Calculated properties

According to HSE06 ΔSCF on r2SCAN+rVV10 geometries, a Hf atom (bonded to 3 N and 5 C, and to O and F of the surface) of intact adsorbed HfCp(NMe2)3 on fluorinated monoclinic HfO2(001), with 7.6 bridging F per nm² (coverage 0.95 per nm²) (remark: not checked against measurements; one of several forms of this termination; the surface is metastable, as it has a lower form; less sure for a transition metal in a compound) has a Hf 4f7/2 core-level shift relative to Hf bonded to 3 N and 5 C in gas-phase HfCp(NMe2)3 of 1.68 eV.